Computed values

Rb2PdAu2 [Cmce], (041) surface by r2SCAN+rVV10 => surface energy σ 0.49 J/m^2
arsenic trisulfide (As₄S₆) [Fd3̄m], (733)-oriented surface by r2SCAN+rVV10 => surface energy σ 0.09 J/m^2
(101)-oriented Na₃NbS₄ surface [P4̄2₁c] by r2SCAN+rVV10 => surface energy σ 0.33 J/m^2
(301)-oriented mixed-valence perovskite CsAuI₃ surface by r2SCAN+rVV10 => surface energy σ 0.24 J/m^2